| formula | space group | case | functional | remark | surface energy σ [J/m²] |
|---|---|---|---|---|---|
| BaCdO₂ | Pnma | (014) slab | r²SCAN | - | 0.88 |
| Cu₂NiSiS₄ | Fmm2 | (011) slab | r²SCAN | - | 0.64 |
| Cu3AsO4 | I-42m | (103) surface | r2SCAN+rVV10 | perhaps lowered by a distortion | 0.34 |
| Sc4Ru3Ga | Im-3m | (100) surface | r²SCAN | - | 1.79 |
| Zn₂SiS₄ | Pnma | (210) slab | r2SCAN+rVV10 | - | 0.56 |
| Ir2Si | Fm-3m | (111) surface | r²SCAN | - | 2.29 |
| YThSi₂ | Cmcm | (021) slab | r²SCAN | - | 1.18 |
| Cu2Sb-type manganese aluminum germanide | - | (001) slab | r²SCAN | - | 1.27 |
| TlSbO₃ | R3m | (11-23) slab | r2SCAN+rVV10 | - | 1.02 |
| NiIr3 | P63/mmc | (11-20) surface | r²SCAN | - | 2.65 |
| TaGe | P2₁3 | (111) slab | r²SCAN | - | 2.11 |
| Ti₂ZnN | Cmcm | (010) slab | r²SCAN | - | 1.76 |
| Ca₂Ru₂Al₂B | I4/mmm | (001) slab | r²SCAN | - | 0.49 |
| Pd₂RhTe₂Se | Pnma | (110) slab | PBEsol | - | 0.58 |
| TlAlO2 | Pna21 | (110) surface | r²SCAN | - | 0.84 |
| Mg₈MoSn₇Sb₁₅Te | P1 | (01-1) slab | r²SCAN | - | 0.46 |
| CoNi2B | Pnma | (101) surface | r²SCAN | - | 2.38 |
| Pb₁₁In₆SnTe₁₂I₆ | Cm | (010) slab | r2SCAN+rVV10 | - | 0.47 |
| Gd₄Cu₂O | I4/mmm | (103) slab | r²SCAN | - | 1.07 |
| Cs₁₅CuPd₈I₁₆Cl₃₂ | Cm | (011) slab | r²SCAN | - | 0.12 |
| MgVRuIr | F-43m | (210) slab | r²SCAN | - | 2.74 |
| ordered Ta₀.₅Nb₀.₅ | P4₂/mmc | (201) slab | r²SCAN | - | 2.40 |
| NaSr₃LaTi₅O₁₅ | I-42m | (001) slab | r²SCAN | - | 1.17 |
| Ag₂HgGeSe₃S | Cm | (001) slab | r2SCAN+rVV10 | may be polar | 0.85 |
| YRh2 | P63/mmc | (0001) surface | r²SCAN | - | 1.86 |
| CsCuSc₂Se₄ | Cmcm | (130) slab | r2SCAN+rVV10 | - | 0.45 |
| HfB2O5 | P21/c | (10-2) surface | PBEsol | - | 1.24 |
| TlMg₁₁Se₈S₄ | P1 | (01-1) slab | r²SCAN | may be polar | 0.65 |
| GdAgHg₆Cd₄Te₄Se₈ | P1 | (2-10) slab | r2SCAN+rVV10 | perhaps lowered by a distortion | 0.31 |
| HfAl2Si | I4/mmm | (101) surface | r²SCAN | - | 1.47 |
| Pr3RhTe4 | Cc | (021) surface | r2SCAN+rVV10 | may be polar | 0.90 |
| Al₃SbP₂ | Cmc2₁ | (100) slab | r2SCAN+rVV10 | - | 0.89 |